Calculated properties

clean TiN(100) surface, reaction [C4H9S]* + Ru(dmbd)(CO)3 → [C4H9S]Ru(dmbd)(CO)2* + CO (Ru(dmbd)(CO)3 = tricarbonyl(2,3-dimethylbutadiene)ruthenium) at a full inhibitor layer of butanethiol (bound by BuSH → C4H9S* + ½ H2; 5.6 per nm²), less one molecule per cell,, cell footprint 1.78 nm², gas pressure set to 10 Pa
functional: transition-state theory on r²SCAN+rVV10
remark: not checked against measurements; a spectator ligand has slipped on or left its metal; from a constrained structure, not a true saddle; its electronic state is in doubt; the reference layer relaxed to a lower form; the separated products may be too high; with estimated vibrations
log10(r_net / s⁻¹) per site at 150 °C, competing reactions neglected: -30.1
log10(r_net / s⁻¹) per site at 250 °C, competing reactions neglected: -25.0
log10(r_net / s⁻¹) per site at 350 °C, competing reactions neglected: -21.5

gas-phase dissociative electron attachment e⁻ + Hf(NMe2)3(OMe) → Hf(NMe2)2(OMe)⁻ + NMe2
functional: B2GP-PLYP-D3(BJ)//ωB97X-D3(BJ)
remark: not checked against measurements
reaction threshold energy from thermochemistry at 0 K: 3.91 eV

OH-terminated α-cristobalite SiO₂(101) with 4.9 OH nm⁻² as single silanols, reaction O-SiH2(NEt2)* + H → O-SiH2(NEtCHMe)* + H2 (hydrogen abstraction by a radical; following O-H* + SiH2(NEt2)2 → O-SiH2(NEt2)* + HNEt2; the grafted Si is bonded to one O of the surface), simulation box cross-sectional area: 1.63 nm2
functional: HSE06-D3(BJ)//r²SCAN+rVV10
remark: not checked against measurements
activation energy from the adsorbed state: 0.06 eV
ΔETS (vs. separated reactants): 0.11 eV
reverse activation energy relative to the adsorbed products: 0.54 eV
overall ΔE‡ including the desorption step (greatest rise from any state to any that follows it): 0.11 eV

the gas-phase dissociative electron attachment e⁻ + Hf(NH2)2(NMe2) → Hf(NH2)2⁻ + NMe2
functional: B2GP-PLYP-D3(BJ)//ωB97X-D3(BJ)
remark: not checked against measurements
reaction threshold energy from thermochemistry at 0 K: 3.78 eV

SiH₃CH₃(a) → SiH₂CH₃(a) + H(a) on the Si-terminated (112) face of the tetragonal polymorph of MoSi₂
functional: optB88-vdW//rev-vdW-DF2
remark: the same calculation in rev-vdW-DF2 missed its lab check
activation barrier relative to the adsorbed reactant: 0.45 eV
Ea,app (from the gas-phase reactant): 0.07 eV

amorphous form of InGaZnO₄, O atom (bonded to 3 In and 1 Zn; 3.35 Å from the defect) at interstitial H (charge -1; as a hydroxyl; nearest metals Ga at 2.4 Å, In at 2.6 Å, Ga at 2.7 Å, Zn at 2.8 Å and In at 3.3 Å)
functional: LAK on r²SCAN geometries
remark: such values missed their lab check; a learned potential made the glass; it may ionize in a larger cell; metals trap two of the electrons, and in HSE06 such forms are almost never as stable as charge +1
¹⁷O C_Q: 3.57 MHz

Mo on W's site beside O on Se's site in free-standing monolayer 2H-WSe2
functional: rev-vdW-DF2
remark: not checked against measurements
complex binding energy for neutral pair from neutral constituents (energy cost of separating the pair): -0.06 eV

m-HfO₂ (110) slab in vacuum (P21/c, 3 cation layers), before adsorption
functional: PBEsol on r²SCAN+rVV10 geometries
remark: not checked against measurements; it may have no barrier to the lower form; only metastable
specific surface energy (mean of both faces): 1.87 J/m²
energy difference E − Em (m: bulk monoclinic P21/c phase): 1476.3 meV per cation
absolute difference in E_vac between the top and bottom surfaces: 0.08 eV